Calculated properties

Compound; Symmetry; System; Functional; Lattice thermal conductivity in its best direction at 300 K by the Boltzmann equation in r2SCAN [W/(m K)]; Mean lattice thermal conductivity with one isotope of each element at 300 K by the Boltzmann equation in r2SCAN [W/(m K)]; Share of the heat-carrying phonons' scattering that is by four-phonon collisions at 300 K by the Boltzmann equation in r2SCAN [%]; Free path beyond which half of the heat is carried at 300 K by the Boltzmann equation in r2SCAN [nm]; Lattice thermal conductivity along a at 300 K by the Boltzmann equation in r2SCAN [W/(m K)]; Lattice thermal conductivity along b at 300 K by the Boltzmann equation in r2SCAN [W/(m K)]
tetragonal Al1 Ga1 P2; P-4m2, tetragonal; temperature: 300, grain: 20; r²SCAN; 57.13; 53.77; 5.9; 305.2; 57.13; 57.13